Computed values

Calculations on BN (space group F-43m) with PET-MAD-S 1.6 (machine-learned potential) (remark: doubtful: it includes the strain energy of another functional's geometry) yield a structural energy difference relative to the P63/mmc form of 40.58 meV/atom.